First-principles data

At the transition-state theory on r²SCAN+rVV10 level, the reaction [C4H7O2]* + MoCl5 → Cl* + [C4H7O2]MoCl4* at a full inhibitor layer of butanoic acid (bound by nPrCOOH → C4H7O2* + ½ H2; 5.6 per nm²) on clean TiN(100) surface (at a gas pressure of 10 Pa, in a 1.78 nm² simulation cell) (remark: not checked against measurements; each molecule is taken to wait as the bound ion; from a constrained structure, not a true saddle; the adsorbed precursor is ionized, so this holds only at about one per cell; with estimated vibrations) shows an Arrhenius E_a of the reaction from the adsorbed state at 400 °C of 3.50 eV, a log10 of the prefactor of the reaction from the adsorbed state in s⁻¹ at 400 °C of 10.8 and a base-10 logarithm of the unimolecular rate constant from the adsorbed state in s⁻¹ at 400 °C of -15.4.

According to transition-state theory on optB88-vdW//r²SCAN+rVV10, the reaction MoH(MeCp)(CO)(NO)* + H2 → MoH2(CO)(NO)* + MeCpH on Si(100)-(2×1), with one H on each dimer atom, carrying the product of Mo(MeCp)(CO)2(NO) → Mo(MeCp)(CO)(NO)* + CO (at a gas pressure of 10 Pa, in a 1.18 nm² simulation cell) (remark: not checked against measurements; a lower path may exist) has an Arrhenius E_a of the reaction from the adsorbed state at 250 °C of 1.43 eV, a base-10 logarithm of the unimolecular rate constant from the adsorbed state in s⁻¹ at 250 °C of -4.7 and a log10 of forward reaction events per site per second at 250 °C, disregarding the reverse reaction of -11.3.

According to transition-state theory on optB88-vdW//r²SCAN+rVV10, the reaction Ru(EtCp)2 → Ru(EtCp)* + EtCp* (Ru(EtCp)2 = bis(ethylcyclopentadienyl)ruthenium) at a full inhibitor layer of aniline (bound by aniline → C6H6N* + H*; 2.7 per nm²), less one molecule per cell, on pristine NiSi(010) in the Pnma setting, where b is the smallest lattice parameter (at a gas pressure of 10 Pa, in a 1.13 nm² simulation cell) (remark: not checked against measurements; crowded by its periodic images; from a constrained structure, not a true saddle; the slab has a lower form; with estimated vibrations) has an Arrhenius E_a of the reaction from the adsorbed state at 250 °C of 1.42 eV and a base-10 logarithm of the unimolecular rate constant from the adsorbed state in s⁻¹ at 250 °C of -0.6.

According to transition-state theory on rev-vdW-DF2//r²SCAN+rVV10, the reaction O-H* + Ru(EtCp)(dmpd) → O-Ru(EtCp)* + Hdmpd (Ru(EtCp)(dmpd) = (2,4-dimethylpentadienyl)(ethylcyclopentadienyl)ruthenium) on amorphous MoO3 surface bearing 4.1 OH groups per square nanometer, a model of the native oxide on Mo metal (at a gas pressure of 10 Pa, in a 1.46 nm² simulation cell) (remark: this method missed its lab check on sticking probabilities; an electron probably moves on adsorption; an upper limit; from a constrained structure, not a true saddle; its electronic state is in doubt; one patch of a glass that a learned potential made; the adsorbed molecule is an ion; with estimated vibrations) has an Arrhenius E_a of the reaction from the adsorbed state at 250 °C of 0.80 eV and a base-10 logarithm of the unimolecular rate constant from the adsorbed state in s⁻¹ at 250 °C of 4.1.

At the transition-state theory on r²SCAN+rVV10 level, the reaction N-H* + Si(nPr)(OMe)3 → N-Si(nPr)(OMe)2* + MeOH (Si(nPr)(OMe)3 = trimethoxy(propyl)silane) on (3 NH2 + 1 NH3) per 4 top Al atoms on AlN(0001) (at a gas pressure of 10 Pa, in a 1.00 nm² simulation cell) (remark: this method missed its lab check on sticking probabilities; a higher saddle may lie on the way; an unconfirmed saddle; from a constrained structure, not a true saddle; the polar slab has an unscreened field) shows an Arrhenius E_a of the reaction from the adsorbed state at 250 °C of 2.01 eV, a log10 of the prefactor of the reaction from the adsorbed state in s⁻¹ at 250 °C of 9.0, a base-10 logarithm of the unimolecular rate constant from the adsorbed state in s⁻¹ at 250 °C of -10.4, a decadic logarithm of the reverse reaction rate constant, k in s⁻¹, at 250 °C of 2.0 and a log10 of the reaction probability per surface collision at 250 °C of -21.7.

According to transition-state theory on rev-vdW-DF2//r²SCAN+rVV10, the reaction N-H* + MoCl5 → N-MoCl4* + HCl at a full inhibitor layer of phenol (bound by phenol → C6H5O* + H*; 1.7 per nm²) on amorphous Si3N4 with 4.3 NH2 and 4.3 NH per 100 Å² of surface (at a gas pressure of 10 Pa, in a 1.16 nm² simulation cell) (remark: not checked against measurements; its edge-sharing tetrahedra may be unusually reactive; one patch of a glass that a learned potential made; the slab has a lower form; with estimated vibrations) has an Arrhenius E_a of the reaction from the adsorbed state at 400 °C of 0.97 eV, a base-10 logarithm of the unimolecular rate constant from the adsorbed state in s⁻¹ at 400 °C of 6.0, a decadic logarithm of the reverse reaction rate constant, k in s⁻¹, at 400 °C of 9.1 and a log10 of the reaction probability per surface collision at 400 °C of -2.9.

According to transition-state theory on r²SCAN+rVV10, the reaction C2H5O* + H2 → EtOH + H* at a full inhibitor layer of ethanol (bound by EtOH → C2H5O* + H*; 5.1 per nm²) on bare C54-TiSi2(001) (1.57 nm² cell, gas at 10 Pa) (remark: this method missed its lab check on layers' densities and losses; the reference surface relaxed to a lower form; the slab has a lower form; the surface rearranged as it relaxed) has an Arrhenius E_a of the reaction from the adsorbed state at 250 °C of 0.81 eV, a log10 of the prefactor of the reaction from the adsorbed state in s⁻¹ at 250 °C of 8.5, a base-10 logarithm of the unimolecular rate constant from the adsorbed state in s⁻¹ at 250 °C of 0.7 and a log10 of the reaction probability per surface collision at 250 °C of -13.5.

According to transition-state theory on r²SCAN+rVV10, the reaction C6H9* + H2O → BuCCH + OH* at a full inhibitor layer of 1-hexyne (bound by BuCCH + OH* → C6H9* + H2O; 5.0 per nm²) on a-HfO2 with an OH site density of 6.7 sites/nm² (at a gas pressure of 10 Pa, in a 1.19 nm² simulation cell) (remark: this method missed its lab check on layers' densities and losses; one patch of a glass that a learned potential made; other bonds change too; the reference surface relaxed to a lower form) has an Arrhenius E_a of the reaction from the adsorbed state at 250 °C of 0.56 eV, a log10 of the prefactor of the reaction from the adsorbed state in s⁻¹ at 250 °C of 13.3, a base-10 logarithm of the unimolecular rate constant from the adsorbed state in s⁻¹ at 250 °C of 7.9, a decadic logarithm of the reverse reaction rate constant, k in s⁻¹, at 250 °C of 4.6 and a log10 of the reaction probability per surface collision at 250 °C of -1.0.

At the transition-state theory on r²SCAN+rVV10 level, the reaction [C6H5N]H* + AlCl3 → [C6H5N]AlCl2* + HCl at a full inhibitor layer of aniline (bound by aniline → C6H6N* + ½ H2; 2.6 per nm²) on bare Mo(110) (1.54 nm² cell, gas at 10 Pa) (remark: not checked against measurements; from a constrained structure, not a true saddle; the products lie above the transition state; with estimated vibrations) shows an Arrhenius E_a of the reaction from the adsorbed state at 250 °C of 2.08 eV, a log10 of the prefactor of the reaction from the adsorbed state in s⁻¹ at 250 °C of 13.1, a base-10 logarithm of the unimolecular rate constant from the adsorbed state in s⁻¹ at 250 °C of -7.0 and a log10 of the reaction probability per surface collision at 250 °C of -8.1.

According to transition-state theory on optB88-vdW//r²SCAN+rVV10, the reaction Ru(acac)3 → Ru(acac)2* + acac* (Ru(acac)3 = tris(acetylacetonato)ruthenium) on bare Pt(111) slab (at a gas pressure of 10 Pa, in a 1.67 nm² simulation cell) (remark: r2SCAN+rVV10 missed its lab check on sticking probabilities; a higher saddle may lie on the way; its electronic state is in doubt; the adsorbed molecule has a nearly broken bond; the saddle may be that of another motion) has an Arrhenius E_a of the reaction from the adsorbed state at 250 °C of 0.91 eV, a base-10 logarithm of the unimolecular rate constant from the adsorbed state in s⁻¹ at 250 °C of 3.4 and a log10 of forward reaction events per site per second at 250 °C, disregarding the reverse reaction of 3.3.

According to transition-state theory on optB88-vdW//r²SCAN+rVV10, the reaction WF6 → WF5* + F* at a full inhibitor layer of acetic acid (bound by AcOH → C2H3O2* + ½ H2; 7.4 per nm²), less one molecule per cell, on bare W(110) slab (at a gas pressure of 10 Pa, in a 1.48 nm² simulation cell) (remark: not checked against measurements; from a constrained structure, not a true saddle; the adsorbed precursor is ionized, so this holds only at about one per cell; the inhibitors move aside, over an unknown barrier; with estimated vibrations) has an Arrhenius E_a of the reaction from the adsorbed state at 400 °C of 2.31 eV, a base-10 logarithm of the unimolecular rate constant from the adsorbed state in s⁻¹ at 400 °C of -6.3 and a log10 of forward reaction events per site per second at 400 °C, disregarding the reverse reaction of -10.2.

According to transition-state theory on r²SCAN+rVV10, the reaction O-H* + Ru(EtCp)2 → O-Ru(EtCp)* + EtCpH (Ru(EtCp)2 = bis(ethylcyclopentadienyl)ruthenium) at a full inhibitor layer of (dimethylamino)dimethyl(3,3,3-trifluoropropyl)silane (bound by SiMe2(C2H4CF3)(NMe2) + H* → SiC5H10F3* + C2H7N; 2.1 per nm²), less one molecule per cell, on amorphous SiO2 with 4.1 OH per nm² (1.45 nm² cell, gas at 10 Pa) (remark: not checked against measurements; from a constrained structure, not a true saddle; one patch of a glass that a learned potential made; the slab has a lower form; with estimated vibrations) has an Arrhenius E_a of the reaction from the adsorbed state at 250 °C of 2.55 eV, a log10 of the prefactor of the reaction from the adsorbed state in s⁻¹ at 250 °C of 11.1, a base-10 logarithm of the unimolecular rate constant from the adsorbed state in s⁻¹ at 250 °C of -13.5, a decadic logarithm of the reverse reaction rate constant, k in s⁻¹, at 250 °C of 2.3 and a log10 of the reaction probability per surface collision at 250 °C of -21.7.

According to transition-state theory on HSE06-D3(BJ)//r²SCAN+rVV10, the reaction [C6H6N]* + WOCl4 → Cl* + [C6H6N]WOCl3 at a full inhibitor layer of aniline (bound by aniline + OH* → C6H6N* + H2O; 4.5 per nm²), less one molecule per cell, on a-Al2O3 with an OH site density of 7.2 sites/nm² (at a gas pressure of 10 Pa, in a 1.11 nm² simulation cell) (remark: not checked against measurements; from a constrained structure, not a true saddle; its electronic state is in doubt; one patch of a glass that a learned potential made; the slab has a lower form; with estimated vibrations) has an Arrhenius E_a of the reaction from the adsorbed state at 400 °C of 0.89 eV and a base-10 logarithm of the unimolecular rate constant from the adsorbed state in s⁻¹ at 400 °C of 6.6.

According to transition-state theory on rev-vdW-DF2//r²SCAN+rVV10, the reaction Hf(NMe2)4 → C8H23HfN4* + H* (by C-H scission; Hf(NMe2)4 = tetrakis(dimethylamido)hafnium) at a full inhibitor layer of p-toluidine (bound by toluidine → C7H8N* + ½ H2; 1.9 per nm²), less one molecule per cell, on bare Ru(0001) slab (at a gas pressure of 10 Pa, in a 1.57 nm² simulation cell) (remark: not checked against measurements; with estimated vibrations) has an Arrhenius E_a of the reaction from the adsorbed state at 250 °C of 0.25 eV, a base-10 logarithm of the unimolecular rate constant from the adsorbed state in s⁻¹ at 250 °C of 10.7, a decadic logarithm of the reverse reaction rate constant, k in s⁻¹, at 250 °C of 5.7 and a log10 of the reaction probability per surface collision at 250 °C of 0.0.

According to transition-state theory on r²SCAN+rVV10, the reaction [C6H5N]H* + Hf(NMe2)4 → [C6H5N]Hf(NMe2)3* + HNMe2 (Hf(NMe2)4 = tetrakis(dimethylamido)hafnium) at a full inhibitor layer of aniline (bound by aniline → C6H6N* + ½ H2; 3.0 per nm²) on bare Rh(111) slab (at a gas pressure of 10 Pa, in a 0.99 nm² simulation cell) (remark: not checked against measurements; r2SCAN+rVV10's magnetism here may be an artefact; with estimated vibrations) has an Arrhenius E_a of the reaction from the adsorbed state at 250 °C of 0.68 eV, a log10 of the prefactor of the reaction from the adsorbed state in s⁻¹ at 250 °C of 8.5, a base-10 logarithm of the unimolecular rate constant from the adsorbed state in s⁻¹ at 250 °C of 2.0, a decadic logarithm of the reverse reaction rate constant, k in s⁻¹, at 250 °C of 5.9, an E_A (Arrhenius) for volatile product desorption at 250 °C of 0.78 eV and a lg(A/s⁻¹), desorption of the gaseous product, T = 250 °C of 18.3.

According to transition-state theory on rev-vdW-DF2//r²SCAN+rVV10, the reaction CoCp(CO)2 → Co(C5H5)(CO)* + CO* (CoCp(CO)2 = dicarbonyl(cyclopentadienyl)cobalt) at a full inhibitor layer of acetylacetone (enol) (bound by Hacac → C5H7O2* + ½ H2; 2.7 per nm²), less one molecule per cell, on bare Co(0001) slab (at a gas pressure of 10 Pa, in a 1.47 nm² simulation cell) (remark: not checked against measurements; from a constrained structure, not a true saddle; with estimated vibrations) has an Arrhenius E_a of the reaction from the adsorbed state at 250 °C of 0.41 eV, a base-10 logarithm of the unimolecular rate constant from the adsorbed state in s⁻¹ at 250 °C of 9.1 and a log10 of forward reaction events per site per second at 250 °C, disregarding the reverse reaction of 4.2.